| Formula | Symmetry | Functional | Result |
|---|---|---|---|
| Ca3Fe6Sn2O16 | Pm | r²SCAN+U | electron density of states mass 3.8 m_e; effective density of conduction states at 300 K 1.8e+20 per cm³; distance to the next conduction band of its spin 0.11 eV; distance to the conduction bottom of the other spin 0.16 eV; hole mass 2.4 m_e; hole density of states mass 3.5 m_e |
| MgCd₃Br₈ | R-3m | r²SCAN+rVV10 | electron density of states mass 0.31 m_e; effective density of conduction states at 300 K 4.2e+18 per cm³; distance to the next conduction band 0.32 eV; hole mass 2.7 m_e; hole density of states mass 11 m_e; effective density of valence states at 300 K 9.6e+20 per cm³ |
| AmHf(BO₃)₂ | R-3c | r²SCAN | electron density of states mass 0.35 m_e; effective density of conduction states at 300 K 5.3e+18 per cm³; distance to the next conduction band of its spin 0.27 eV; distance to the conduction bottom of the other spin 0.22 eV; hole density of states mass 45 m_e; effective density of valence states at 300 K 7.6e+21 per cm³ |
| NaIn₂VF₆ | R-3m | r²SCAN+U | electron density of states mass 7.0 m_e; effective density of conduction states at 300 K 4.6e+20 per cm³; distance to the next conduction band of its spin 1.32 eV; distance to the conduction bottom of the other spin 1.06 eV; hole mass 9.1 m_e; hole density of states mass 13 m_e |
| KYHgSe₃ | Cmcm | r²SCAN+rVV10 | electron density of states mass 0.25 m_e; effective density of conduction states at 300 K 3.2e+18 per cm³; distance to the next conduction band 0.92 eV; hole mass 0.73 m_e; hole density of states mass 1.0 m_e; effective density of valence states at 300 K 2.6e+19 per cm³ |
| Ra2MgUO6 | Fm-3m | r²SCAN | electron density of states mass 33 m_e; effective density of conduction states at 300 K 4.7e+21 per cm³; distance to the next conduction band 0.80 eV; hole mass 3.3 m_e; hole density of states mass 13 m_e; effective density of valence states at 300 K 1.2e+21 per cm³ |
| ilmenite-type CuVO₃ | R-3 | r²SCAN | electron density of states mass 7.9 m_e; effective density of conduction states at 300 K 5.5e+20 per cm³; distance to the next conduction band 0.06 eV; hole mass 4.4 m_e; hole density of states mass 14 m_e; effective density of valence states at 300 K 1.4e+21 per cm³ |
| sodium tetrahydroxocuprate | Pna2₁ | r²SCAN | electron density of states mass 9.6 m_e; effective density of conduction states at 300 K 7.4e+20 per cm³; distance to the next conduction band of its spin 0.00 eV; distance to the conduction bottom of the other spin 1.12 eV; hole mass 4.2 m_e; hole density of states mass 2.9 m_e |
| chalcopyrite BeGeAs₂ | - | r²SCAN | electron density of states mass 0.55 m_e; effective density of conduction states at 300 K 1e+19 per cm³; distance to the next conduction band 0.00 eV; hole mass 0.32 m_e; hole density of states mass 0.89 m_e; effective density of valence states at 300 K 2.1e+19 per cm³ |
| CsTl2VCl6 | R-3 | r²SCAN+U+rVV10 | electron density of states mass 4.1 m_e; effective density of conduction states at 300 K 2.1e+20 per cm³; distance to the next conduction band of its spin 1.54 eV; distance to the conduction bottom of the other spin 1.23 eV; hole mass 5.9 m_e; hole density of states mass 7.5 m_e |
| FrSm₂CuS₄ | Cmcm | r²SCAN+rVV10 | electron density of states mass 0.77 m_e; effective density of conduction states at 300 K 1.7e+19 per cm³; distance to the next conduction band 0.03 eV; hole mass 2.2 m_e; hole density of states mass 3.3 m_e; effective density of valence states at 300 K 1.5e+20 per cm³ |
| BaCu₂(TeO₃)₂Cl₂ | P2₁ | r²SCAN | electron density of states mass 3.1 m_e; effective density of conduction states at 300 K 1.4e+20 per cm³; distance to the next conduction band of its spin 0.09 eV; distance to the conduction bottom of the other spin 0.28 eV; hole mass 9.9 m_e; hole density of states mass 5.3 m_e |